{"compound": "2H-GaS", "system": "+1% biaxial strain in the (0001) plane", "method": "PBE+D3(BJ)", "lowest zone-center optical phonon frequency (negative if imaginary) [cm-1]": 23.34}